First-principles data

crystal & symmetry & case & theory & remark & result \\
\hline
Ti2CN & No. 141 & atomically ordered alloy & optB86b-vdW on r2SCAN geometries & - & E_f (against diamond) -1.49 eV/atom \\
gaseous SH(OiPr)⁺ & - & doublet, cation of: hydrido(isopropoxo)sulfur & ωB97X-D3(BJ) & the ion is at best metastable & centre-to-ligand S–H distance 1.357 Å; S–O distance 1.551 Å; H-S-O bond angle 96 deg \\
Hf0.5Zr0.5O2:Y (12.5 cat%) in the monoclinic P21/c phase with compensating V_O on 3.12% of sites & - & epitaxially strained to the (001) plane of the polar phase at 0% biaxial strain, in its own lowest-energy orientation, single Hf14Zr14Y4O62 SQS & r2SCAN+rVV10 & - & mean Y charge state from Bader partitioning, positive for electron loss 2.24 e; mean Hf charge state from Bader partitioning, positive for electron loss 2.71 e; mean Zr charge state from Bader partitioning, positive for electron loss 2.67 e; mean O charge state from Bader partitioning, positive for electron loss -1.36 e \\
gaseous Ni(CO)2(CNMe) & - & name: dicarbonyl(methyl isocyanide)nickel & ωB97X-D3(BJ) & - & center-to-ligand d_min(Ni–C) 1.788 Å; maximum centre-to-ligand Ni–C distance 1.864 Å; C–Ni–C angle 120 deg \\
near-interface oxygen vacancy in a-HfO2/a-InGa3Zn2O8 & - & distance to interface 1 = 0.2 Å, in a-HfO2, nearest neighbors 2 × Hf, 1 × In & HISS & one site in one model; shallow levels aren't counted; includes a wider rearrangement of the stack; a lower structure may be missing & thermodynamically stable charge state for all Fermi levels in the gap of amorphous InGa3Zn2O8 2 e \\
interstitial H near the interface of SiO2 on Si(110) & - & 3.4 Å into the Si from interface 2, bonded to 2 Si at charge +1, bonded to 1 Si at charge -1, Fermi level at the VBM of Si, against H2 molecules & r2SCAN & one site in one model; not checked against measurements & defect formation energy in charge state 0 1.44 eV \\
an O vacancy near the interface of amorphous Al2O3 on β-Ga2O3(-201) & - & 1.0 Å into the amorphous Al2O3 from interface 2, at a site bonded to 3 Al & HISS & one site in one model; a lower structure may be missing; the same calculation in HSE06 missed its lab check & U_eff (q = +1) -1.24 eV \\
surface reaction CFO_ads → CF_ads + O_ads on single-crystal W(110) & - & - & harmonic transition-state theory on r2SCAN+rVV10//rev-vdW-DF2 & the same calculation in rev-vdW-DF2 missed its lab check on barriers & base-10 logarithm of the forward reaction rate constant in s⁻¹ at 200 °C 10.7; base-10 logarithm of the forward reaction rate constant in s⁻¹ at 300 °C 11.2; base-10 logarithm of the forward reaction rate constant in s⁻¹ at 400 °C 11.5; log10 kb (s⁻¹ per site, unit coverages) at 300 °C -5.7 \\